First-principles data

formula  case  method  remark  reverse activation barrier from the separately adsorbed products [eV]
MoF6(a) → MoF5(a) + F(a) on the Mo(110) surface with a preadsorbed fluorine density of 10.7 atoms/nm²  1.12 nm² cell  optB88-vdW//rev-vdW-DF2  the same calculation in rev-vdW-DF2 missed its lab check on clean surfaces' barriers; the layer rearranges into a higher form than its reference, and a lower one may exist; an adsorbed state may be short-lived; it may split as it lands; the layer has a lower arrangement that the search missed; DFT didn't follow the whole path  1.29